Calculated properties

crystal & system & method & remark & result \\
\hline
Si(111) with a full monolayer of Cl, one bound to each top Si atom & F atom (bonded to Si of the surface; F-surface Si 1.60 Å) of reacted F2 (split into 2 × F (on Si)), coverage 0.87 per nm² & HSE06 ΔSCF on r2SCAN+rVV10 geometries & other products may be lower & F 1s BE (vs. E_vac of the adsorbate-free surface, one-point calibration to experiment) 690.38 eV \\
(111)-oriented TiN with one NH on every N site of the next growth layer & F atom (bonded to Ti of the surface) of reacted NF3 (split into F2HN (with H from the slab, with no bond to the surface) and F (on Ti)), coverage 1.08 per nm² & RPBE ΔSCF on r2SCAN+rVV10 geometries & its lab check passed, but had no case like this; an idealized termination; other products may be lower & F 1s core-level binding energy (CLBE, Fermi-level reference, aligned to one measured peak) 684.91 eV \\
SiO2 on polar-face Al0.25Ga0.75N & added F atom (bonded to 1 Al at 1.67 Å; 0.8 Å into the amorphous SiO2 from the interface at the metal face (0001) of Al0.25Ga0.75N) at a Ga dangling bond (backed by three N) with added F (charge 0; at the interface at the metal face (0001) of Al0.25Ga0.75N) in a stack & r2SCAN ΔSCF on HSE06 geometries & atoms' shifts narrowly missed their lab check; one small model of the interface; the passivant doesn't stay bonded at the defect; the defect has rebonded away from its first site & F 1s BE referenced to the Al0.25Ga0.75N VBM (calibrated to a single experimental peak) 682.50 eV \\
bare (001) surface of monoclinic HfO2 & F atom (bonded to N, and to Hf of the surface) of intact adsorbed NF3, coverage 0.95 per nm² & HSE06 ΔSCF on r2SCAN+rVV10 geometries & its lab check passed, but had no case like this; the surface is metastable, as it has a lower form; at best metastable, as a reacted form is lower; less sure, as electrons probably drifted into a level that the hole pulls down & F 1s BE (vs. E_vac of the adsorbate-free surface, one-point calibration to experiment) 693.12 eV \\
bare (-111) surface of monoclinic ZrO2 & F atom (bonded to C, and to Zr of the surface; F-C 1.44 Å, F-surface Zr 2.56 Å; one of 2 alike) of intact adsorbed hexafluorobutadiene, coverage 0.75 per nm² & PBEsol ΔSCF on r2SCAN+rVV10 geometries & its lab check passed, but had no case like this; at best metastable, as a reacted form is lower & F 1s BE (vs. E_vac of the adsorbate-free surface, one-point calibration to experiment) 691.73 eV \\
clean AlN(10-10) surface & F atom (bonded to C; one of 2 alike) of intact adsorbed CF2, coverage 1.08 per nm² & r2SCAN ΔSCF on r2SCAN+rVV10 geometries & its lab check passed, but had no case like this; at best metastable, as a reacted form is lower & F 1s BE (vs. E_vac of the adsorbate-free surface, one-point calibration to experiment) 690.68 eV \\
In2O3(001) (bixbyite, Ia-3) with an amorphous Al2O3 overlayer & added F atom (bonded to 1 Al at 1.73 Å; 1.4 Å into the amorphous Al2O3 from the interface) at an O vacancy with added F (charge +1; 1.4 Å into the amorphous Al2O3 from the interface) in a stack & HSE06 ΔSCF & atoms' shifts narrowly missed their lab check; one small model of the interface & core-level F 1s binding energy (from the valence band maximum of bixbyite In2O3, calibrated to one measured line) 682.69 eV \\
fluorinated wurtzite ZnO(10-10), with 11.9 F per nm² & F atom (bonded to C; one of 6 alike) of intact adsorbed hexafluoroacetylacetone (enol), coverage 0.75 per nm² & PBEsol ΔSCF on r2SCAN+rVV10 geometries & its lab check passed, but had no case like this; the surface is metastable, as it has a lower form; at best metastable, as a reacted form is lower; a bond of the surface opens & F 1s BE (vs. E_vac of the adsorbate-free surface, one-point calibration to experiment) 694.38 eV \\
unfunctionalized (0001) face of hexagonal La2O3 & F atom (in F4S; bonded to S, and to La of the surface; F-S 1.85 Å, F-surface La 2.73 Å) of reacted SF6 (split into F4S (on La) and 2 × F (on La)), coverage 0.83 per nm² & PBEsol ΔSCF on r2SCAN+rVV10 geometries & its lab check passed, but had no case like this; other products may be lower; a little less sure, as it converged slowly & F 1s BE (vs. E_vac of the adsorbate-free surface, one-point calibration to experiment) 689.76 eV \\
Al2O3/GaN(0001) interface & added F atom (bonded to 2 Ga at 1.90 to 1.95 Å with an angle of 142°; 0.4 Å into the GaN from the interface at the Ga face (0001) of GaN) at an N vacancy with added F (charge 0; 0.4 Å into the GaN from the interface at the Ga face (0001) of GaN) in a stack & PBEsol ΔSCF on HSE06 geometries & atoms' shifts narrowly missed their lab check; one small model of the interface; the glass has partly ordered & F 1s BE referenced to the GaN VBM (calibrated to a single experimental peak) 684.37 eV \\
bare GaAs(110) & F atom (bonded to C; 2.3 Å above the adsorbate-free surface's top heavy atom; one of 3 alike) of intact adsorbed hexafluoroacetylacetone (enol), coverage 0.74 per nm² & r2SCAN ΔSCF on r2SCAN+rVV10 geometries & its lab check passed, but had no case like this & F 1s BE (vs. E_vac of the adsorbate-free surface, one-point calibration to experiment) 692.67 eV \\
bare bixbyite In2O3(111) & F atom (bonded to Mo; one of 4 alike) of intact adsorbed MoF6, coverage 0.56 per nm² & PBEsol ΔSCF on r2SCAN+rVV10 geometries & its lab check passed, but had no case like this; partly dissociated, with a bond stretched by over 18%; at best metastable, as a reacted form is lower; a bond of the surface opens & F 1s BE (vs. E_vac of the adsorbate-free surface, one-point calibration to experiment) 689.48 eV \\